DFT results

| formula | space group | system | functional | remark | result |
|---|---|---|---|---|---|
| an extra Zn atom in organosilicate glass (SiCOH) with one methyl group to three Si | - | charge +2, Fermi level at mid-gap, mean over cells' lowest sites | PBEsol on r2SCAN geometries | not checked against measurements; the glass is a bond-switching model | E$_{sol}$ (ref. bulk Zn) 3.49 eV; incorporation energy relative to an isolated Zn atom 1.91 eV |
| hydrogenated amorphous silicon, with 10% H (modelled as H12Si108) | - | one NO molecule, at one cell's lowest site, centred 2.53 Å from the nearest atom of the undisturbed glass, closest contact N to Si 2.02 Å | PBE0-D3(BJ) on r2SCAN+rVV10 geometries | not checked against measurements; a learned potential made the glass; the search can miss sites where the gas takes an electron or reacts; for the intact gas, which may also react with the glass; the gas is partly an ion, which semilocal DFT favours | solution energy (relative to the free gas, negative if bound) 0.11 eV |
| added Mo atom in a-SiO$_2$ | - | charge +3, Fermi level at mid-gap, mean over cells' lowest sites | DD-PBE0 on r2SCAN geometries | not checked against measurements; a learned potential made the glass | incorporation energy relative to an isolated Mo atom 1.16 eV |
| VN | No. 187 | substitutional copper impurity at the vanadium site, rich limits set by the pure elements or spontaneous vacancies, ignoring other compounds | RPBE on r2SCAN geometries | not checked against measurements | heat of solution of bulk copper at the V-rich limit 4.46 eV; heat of solution of bulk copper at the N-rich limit 2.51 eV |
| Ti$_5$Si$_3$ | No. 193 | substitutional nickel impurity at the silicon site | r²SCAN | not checked against measurements; a lower electronic state may exist | solution energy of Ni relative to bulk Ni and bulk Si 1.79 eV |
| added Al atom in a-CaMgSi$_2$O$_6$ | - | charge +1, Fermi level at mid-gap, mean over cells' lowest sites | r2SCAN+rVV10 on r2SCAN geometries | not checked against measurements; a learned potential made the glass | E$_{sol}$ (ref. bulk Al) -1.21 eV; incorporation energy relative to an isolated Al atom -4.95 eV |
| interstitial Mg in organosilicate glass (SiCOH) with CH$_2$ making up a quarter of the inter-silicon bridges | - | charge 0, mean over cells' lowest sites | r2SCAN+rVV10 on r2SCAN geometries | not checked against measurements; the glass is a bond-switching model | E$_{sol}$ (ref. bulk Mg) 0.56 eV; incorporation energy relative to an isolated Mg atom -1.25 eV |
| RuAl | Pm-3m | Ag on Al's site | RPBE on r2SCAN geometries | not checked against measurements | solution energy of Ag relative to bulk Ag and bulk Al 3.34 eV |
| NiSi | No. 62 | substitutional gallium impurity at the silicon site, rich limits set by the pure elements or spontaneous vacancies, ignoring other compounds | RPBE on r2SCAN geometries | not checked against measurements | heat of solution of bulk gallium at the Ni-rich limit -0.74 eV; heat of solution of bulk gallium at the Si-rich limit 0.18 eV |
| amorphous SiO$_2$ with one OH group per six Si atoms (Si$_{36}$O$_{75}$H$_6$ model) | - | one Ar atom, at one cell's lowest site, centred 3.01 Å from the nearest atom of the undisturbed glass, closest contact Ar to O 3.11 Å | rev-vdW-DF2 on r2SCAN+rVV10 geometries | not checked against measurements; the glass is a bond-switching model | solution energy (relative to the free gas, negative if bound) -0.19 eV |
| added Ge atom in a-Al$_2$O$_3$ | - | charge +4, Fermi level at mid-gap, mean over cells' lowest sites | PBEsol on r2SCAN geometries | not checked against measurements; a learned potential made the glass; this method may prefer other sites | E$_{sol}$ (ref. bulk Ge) 3.43 eV; incorporation energy relative to an isolated Ge atom -0.72 eV |
| added Mo atom in a-Ta$_2$O$_5$ | - | charge +2, Fermi level at mid-gap, mean over cells' lowest sites | r²SCAN | not checked against measurements; a learned potential made the glass | E$_{sol}$ (ref. bulk Mo) -0.05 eV; incorporation energy relative to an isolated Mo atom -5.66 eV |
| phosphorus-doped oxide (PSG) with 1 P per 8 Si (Si$_{32}$P$_4$O$_{74}$ cell) | - | one triplet O2 molecule, at one cell's lowest site, centred 3.09 Å from the nearest atom of the undisturbed glass, closest contact O to O 3.09 Å | r2SCAN on r2SCAN+rVV10 geometries | not checked against measurements; the glass is a bond-switching model; the search can miss sites where the gas takes an electron or reacts | solution energy (relative to the free gas, negative if bound) -0.10 eV |
| HfN | No. 225 | substitutional silicon impurity at the nitrogen site | PBEsol on r2SCAN geometries | not checked against measurements | dissolution energy of Si with bulk Si and N$_2$ as reference states 5.97 eV |
| TiSi$_2$ | No. 70 | substitutional tungsten impurity at the titanium site | optB86b-vdW on r2SCAN geometries | not checked against measurements | solution energy of W relative to bulk W and bulk Ti 0.58 eV |
| non-crystalline SiBCN with 8 atom % H (represented by Si$_{28}$B$_{24}$N$_{54}$C$_8$H$_{10}$) | - | one triplet O2 molecule, at one cell's lowest site, centred 2.82 Å from the nearest atom of the undisturbed glass, closest contact O to H 2.57 Å | r2SCAN+rVV10 | not checked against measurements; the glass is a bond-switching model; the search can miss sites where the gas takes an electron or reacts | solution energy (relative to the free gas, negative if bound) -0.36 eV; ΔZPE of dissolution 0.01 eV |
| an extra Rh atom in hydrogenated amorphous silicon nitride (SiN:H) with 20% H | - | charge +1, Fermi level at mid-gap, mean over cells' lowest sites | DD-PBE0 on r2SCAN geometries | not checked against measurements; the glass is a bond-switching model; the glass settled further in some cells | incorporation energy relative to an isolated Rh atom -3.05 eV |
| added Cu atom in a-MgSiO$_3$ | - | charge -1, Fermi level at mid-gap, mean over cells' lowest sites | HSE06 on r2SCAN geometries | not checked against measurements; a learned potential made the glass | incorporation energy relative to an isolated Cu atom 0.44 eV |
| glassy SiO$_2$ | - | one CO molecule, at one cell's lowest site, centred 3.34 Å from the nearest atom of the undisturbed glass, closest contact C to O 3.23 Å | PBE0-D3(BJ) on r2SCAN+rVV10 geometries | not checked against measurements; a learned potential made the glass | solution energy (relative to the free gas, negative if bound) -0.35 eV |
| hydrogenated amorphous silicon carbon nitride (SiCN:H) with 39 at.% H (model composition Si$_{36}$N$_{22}$C$_{28}$H$_{54}$) | - | one triplet O2 molecule, at one cell's lowest site, centred 2.31 Å from the nearest atom of the undisturbed glass, closest contact O to H 2.39 Å | r2SCAN+rVV10 | not checked against measurements; the glass is a bond-switching model; the search can miss sites where the gas takes an electron or reacts | solution energy (relative to the free gas, negative if bound) -0.21 eV; ΔZPE of dissolution 0.03 eV |
| added Al atom in a-Ru$_{80}$P$_{20}$ | - | relaxed from the largest voids, mean over sites | RPBE on r2SCAN geometries | not checked against measurements; a learned potential made the glass | E$_{sol}$ (ref. bulk Al) -0.57 eV |
| MoSi$_2$ | No. 139 | substitutional platinum impurity at the silicon site, rich limits set by the pure elements or spontaneous vacancies, ignoring other compounds | r²SCAN | not checked against measurements; may not be converged with the cell's size | heat of solution of bulk platinum at the Mo-rich limit 1.64 eV; heat of solution of bulk platinum at the Si-rich limit 2.35 eV |
| an extra Mo atom in amorphous Ta75Si25 | - | relaxed from the largest voids, mean over sites | r²SCAN | not checked against measurements; a learned potential made the glass | E$_{sol}$ (ref. bulk Mo) 1.18 eV |
| TiC | No. 225 | boron interstitial, most stable site, B next to 4 C and 4 Ti, B taken from α-rhombohedral B | RPBE on rescaled r2SCAN geometries | not checked against measurements | heat of solution without zero-point correction 1.75 eV |